Computed values

compound	space group	case	method	remark	isotropic component of the ¹⁷⁷Hf hyperfine tensor [MHz]	¹⁷⁷Hf dipolar HFC A_dip (A∥ = A_iso + 2A_dip) [MHz]
monoclinic hafnium oxide	P2₁/c	B-for-Hf substitution (B(Hf)), charge +1, spin 1, about C1 symmetry, nucleus: Hf with 7 O at 2.03 to 2.25 Å, 6.3 Å from the atom with the most spin	PBEsol on HSE06 geometries	a lower, rearranged state exists; the isotropic part lacks core polarization	12.8	2.92